Calculations on the reaction Mo(CO)6 → Mo(CO)5* + CO on pristine amorphous HfO2 (lateral cell area: 1.19 nm²) with optB88-vdW//r²SCAN+rVV10 (remark: r2SCAN+rVV10 missed its lab check on barriers; one patch of a glass that a learned potential made) yield a ΔE‡ (from the adsorbed state) of 0.91 eV and a ΔE_TS (vs. separated reactants) of -0.17 eV.
Calculations on the reaction C3H9Si* + HNMe2 → C5H15NSi + H* (HNMe2 = dimethylamine) at a full inhibitor layer of (dimethylamino)trimethylsilane (bound by SiMe3(NMe2) + H* → SiC3H9* + C2H7N; 0.7 per nm²) on methylated amorphous SiO2 as a model for SiOCH, with 2.8 Si–CH3 nm⁻² and 1.4 OH nm⁻² (supercell area 1.45 nm², p_gas = 10 Pa) with transition-state theory on optB88-vdW//r²SCAN+rVV10 (remark: r2SCAN+rVV10 missed its lab check on layers' densities and losses; one patch of a glass that a learned potential made; the slab may have a lower form) yield an E_A (Arrhenius) for volatile product desorption at 250 °C of 0.82 eV and a decadic logarithm of the rate constant for release of the gaseous product from the surface in s⁻¹ at 250 °C of 10.3.
Calculations on triisobutylaluminium adsorbed on a full inhibitor layer of aniline (bound by aniline → C6H6N* + ½ H2; 2.7 per nm²), less one molecule per cell, on clean W(110) surface (lateral cell area: 1.48 nm²) with transition-state theory on rev-vdW-DF2//r²SCAN+rVV10 (remark: not checked against measurements; with estimated vibrations) yield an E_a(molecular desorption, 250 °C) in the Arrhenius rate law of 1.45 eV, a log10[k_des,mol (s⁻¹)] at 150 °C of 2.2, a log10[k_des,mol (s⁻¹)] at 250 °C of 5.5 and a log10[k_des,mol (s⁻¹)] at 350 °C of 7.7.
Calculations on the reaction C5H9O2* → C4H9* + CO2 at a full inhibitor layer of pivalic acid (bound by tBuCOOH → C5H9O2* + ½ H2; 3.4 per nm²) on clean Cu(111) surface (lateral cell area: 1.48 nm²) with transition-state theory on r²SCAN+rVV10 (remark: this method missed its lab check on layers' densities and losses; with estimated vibrations) yield an Arrhenius activation energy for the forward reaction (250 °C) of 2.71 eV, a base-10 logarithm of the forward frequency factor in s⁻¹ at 250 °C of 13.1 and a decadic logarithm of the rate constant for the forward step in s⁻¹ at 250 °C of -12.9.
With transition-state theory on optB88-vdW//r²SCAN+rVV10, we obtain for the reaction [C6H6N]* + ZrCp(NMe2)3 → NMe2* + [C6H6N]Zr(C5H5)(NMe2)2 (ZrCp(NMe2)3 = (cyclopentadienyl)tris(dimethylamido)zirconium) at a full inhibitor layer of aniline (bound by aniline → C6H6N* + ½ H2; 4.5 per nm²) on clean (100) surface of TiN (supercell area 1.78 nm², p_gas = 10 Pa) (remark: not checked against measurements; from a constrained structure, not a true saddle; its electronic state is in doubt; the final products' energy is unknown; with estimated vibrations) a log₁₀ of the net reaction rate per surface site (s⁻¹) at 150 °C, side reactions ignored of -67.3, a log₁₀ of the net reaction rate per surface site (s⁻¹) at 250 °C, side reactions ignored of -55.8 and a log₁₀ of the net reaction rate per surface site (s⁻¹) at 350 °C, side reactions ignored of -47.9.
Calculations on the reaction HfCp2Me2 → Hf(C5H5)Me2* + C5H5* (HfCp2Me2 = bis(cyclopentadienyl)dimethylhafnium) at a full inhibitor layer of butanethiol (bound by BuSH → C4H9S* + ½ H2; 5.7 per nm²) on clean Ru(0001) surface (lateral cell area: 1.57 nm²) with r²SCAN+rVV10 (remark: not checked against measurements; a surface atom is drawn up, over an unknown barrier; from a constrained structure, not a true saddle) yield a ΔE_TS (vs. separated reactants) of 6.14 eV and a ΔE‡ (from the adsorbed state) of 6.70 eV.